DFT results

formula, space group, system, method, remark, result
NaInSe2, P-3m1, -, PET-OMat-S (machine-learned potential), -, formation energy per atom -0.80 eV/atom
cubic VCo, #221, -, DFT-PBEsol, without LO-TO splitting, highest Γ-point phonon frequency 204 cm-1
rhombohedral NaZnSeH, #166, +0.75% (112̄0) biaxial strain, r²SCAN+SOC, -, strain energy Es 0.436 meV/atom; avg. in-plane stress (+ = tension) 0.505 GPa
monoclinic Ba₂Ag₅LaSe₅S, #8, -, DFT-r2SCAN, -, mean atomic volume 26.2 Å3/atom
tetragonal ordered Mg₀.₅Hg₀.₅Se, #115, -, HLE16, -, calculated min. direct gap 1.569 eV
orthorhombic GaAlBP₃, #44, -, MACE-MPA-0 (machine-learned potential), -, mean atomic volume 17.5 Å3/atom
trigonal In₅AlAs₂Sb₄, #156, -1% (0001) biaxial strain, MACE-MPA-0 (machine-learned potential), -, mean atomic volume 32.3 Å3/atom
In6P4SbAs, Cm, +3% biaxial strain in the (010) plane, SevenNet-0 (machine-learned potential), -, minimum optical phonon frequency ω_min at the Γ point (imaginary modes negative) 41.04 cm-1
monoclinic CaP₂, #11, -, DFT (LDA), doubtful: it includes the strain energy of another functional's geometry, formation energy per atom -0.86 eV/atom
orthorhombic Ti₃Te, #63, -, OFR2, -, mean atomic volume 18.2 Å3/atom
tetragonal Ba₂MgTe₂F₂, #115, -, DFT-HSE06, -, formation energy per atom -2.62 eV/atom
rhombohedral La₂OCl, #166, -, DFT-PBEsol, -, formation energy per atom -2.31 eV/atom
monoclinic LaLuY₂O₆, #6, +0.5% axial strain in the [100] direction, DFT-HSE06, -, calculated energy gap 5.43 eV
TiPdTe4, P-3m1, on the lattice of PtPdTe4, PBEsol+SOC, "doubtful: the average over energy may be far from the value at the Fermi level itself, and can even change the other way", DOS within ~0.2 eV of EF 0.624 states/eV per atom
tetragonal MgHfZn, #129, -, DFT-HSE06, -, c33 85.92 GPa; c44 71.17 GPa; Poisson's ratio (Voigt–Reuss–Hill average) 0.227; aggregate compressional wave velocity VP 4.117 km/s; polycrystalline transverse sound velocity 2.448 km/s; θD from elastic constants 299.3 K
Ag3Cu, Pmm2, -, r²SCAN+D4, -, calculated energy gap 0.00 eV
triclinic AsPO₂F₂, #1, -, r²SCAN+D3(BJ), doubtful: the cell and its end members may not have kept one structure, ΔE_mix vs. Cc AsOF and Cc POF -19.58 meV/atom
Pt5CdP, P4/mmm, -, DFT-r2SCAN, -, 300 K lattice-scattering resistivity in the basal plane 14.70 uOhm cm; c-axis resistivity due to electron-phonon scattering at 300 K 17.54 uOhm cm; electron-phonon coupling constant λ 0.276; mean free path le of conduction electrons at 300 K 12.57 nm
tetragonal ordered FrNaTe₀.₇₅Se₀.₂₅, #107, +3% axial strain in the [110] direction, PET-MAD-S 1.6 (machine-learned potential), -, minimum optical phonon frequency ω_min at the Γ point (imaginary modes negative) 18.85 cm-1
CaZn2AlGa, F222, -, PET-OMAD-S (machine-learned potential), -, mean atomic volume 18.4 Å3/atom
Co2AgSn4, R-3m, -, DFT-r2SCAN, without LO-TO splitting, highest Γ-point phonon frequency 211 cm-1
tetragonal YBiO₂I₂, #99, "under biaxial strain of +3% in the (001) plane, other dimensions fixed", GW (G0W0 from r²SCAN), -, calculated energy gap 2.98 eV
orthorhombic CuGeO3, Pmma, -, vdW-DF2, not the ground state, largest on-site spin moment 0.052 μ_B
orthorhombic Sc₂AgGa₃, #25, under 12 GPa, BLYP, -, DOS within ~0.2 eV of EF 0.568 states/eV per atom
monoclinic NaAgO₂, #12, -, MS-PBEl, -, formation energy per atom -0.69 eV/atom
SrCa3Zn2, P4mm, -, r²SCAN+SOC, -, mean atomic volume 32.0 Å3/atom
rhombohedral ordered PbS₀.₂₅Se₀.₂₅Te₀.₅, #166, -, B3LYP+SOC, -, mean atomic volume 33.0 Å3/atom
orthorhombic Au₅Al₃, #65, -, DFT-HSE06, -, minimum optical phonon frequency ω_min at the Γ point (imaginary modes negative) -38.19 cm-1
tetragonal MgTa₂Sn, #123, fixed MgZr₂Sn cell, HSE12s, -, calculated energy gap 0.00 eV
rhombohedral MgZr₂C, #166, -, DFT-HSE06, -, formation energy per atom -0.60 eV/atom
tetragonal CsCdAs, #129, -, MGGAC, -, hole eff. mass (directional harmonic avg.) 0.516 m_e
Ca2YCu3, P4/mmm, on the lattice of Ca2YZn3, DFT-PBEsol, -, electron-phonon resistivity at 300 K 28.0 uOhm cm